Simulation summary

At the HSE06 ΔSCF on r2SCAN+rVV10 geometries level, a B atom (bonded to 3 Cl, and to O of the surface) of intact adsorbed BCl3 on amorphous Al2O3 with 7.2 F per nm² (coverage 0.90 per nm²) (remark: not checked against measurements; one small patch, and a learned potential made the glass; the surface is metastable, as it has a lower form; partly dissociated, with a bond stretched by over 18%; at best metastable, as a reacted form is lower; a bond of the surface opens) shows a B 1s binding energy shift relative to B bonded to 3 Cl in gas-phase BCl3 of -0.54 eV.

According to HSE06, (Li, P)-codoped w-AlN with Li on 16.7% and P on 16.7% of cation sites (fully relaxed, single Al32Li8P8N48 SQS) has a piezoelectrically stiffened longitudinal sound velocity along the c axis of 9.48 km s⁻¹.

According to ωB97M-V on a saddle from the learned potential OrbMol-v2, the gas-phase ligand exchange WH2Cp2 + AlH3 → WH3Cp + AlH2Cp (remark: not checked against measurements; DFT didn't confirm this saddle; strong spin-orbit coupling is left out) has a relative electronic energy of the singlet TS for step 2 of 2 (separated reactants taken as zero) of 38.4 kJ mol⁻¹.

At the HSE06 level, N_Si in Si (elemental silicon) shows a nearest-neighbor N-Si distance (charge state 0) of 1.86 Å, a displacement of N from the lattice site in charge state 0 of 0.46 Å, a nearest-neighbor N-Si distance (charge state -1) of 1.84 Å and a displacement of N from the lattice site in charge state -1 of 0.57 Å.